Calculated properties

Al1 In2 N2 P1 (Cm), neutral aluminum vacancy (next to 1 N), 36-atom cell
functional: DFT (r2SCAN)
remark: doubtful
total magnetization of the cell: 1.002 μB

cadmium monoxide (Fm-3m)
functional: PBE+D3(BJ)
electronic density of states near the Fermi level (within about 0.4 eV): 0.045 states/eV per atom

LaBi2 (Cmce)
functional: DFT (PBEsol)
remark: without LO-TO splitting
highest-frequency Γ mode without LO–TO splitting: 130 cm^-1

copper gallium ditelluride(11-20) surface (R-3m), 8.1 Å film
functional: PET-OMat-S (machine-learned potential)
γ_surf: 0.3 J/m^2

fcc platinum
functional: SCAN
direction-averaged ωp: 9.326 eV
directionally averaged resistivity–mean free path product: 3.453 10⁻¹⁶ Ω m²
measured: plasma energy = 5.1 eV

ordered Ta0.25Nb0.75Bi (C2)
functional: DFT (PBEsol)
mean atomic volume: 23 Å^3/atom

Na1 Nb1 Se2 (P6_3/mmc), under +1.2% of biaxial strain in the (0001) plane
functional: hybrid DFT (HSE06)
calculated energy gap between occupied and unoccupied states: 0.962 eV

N3 Nb1 Ta2 (P-62m), tungsten-for-niobium substitution, 1 in 6
functional: MACE-MPA-0 (machine-learned potential)
substitution energy: 1.8 eV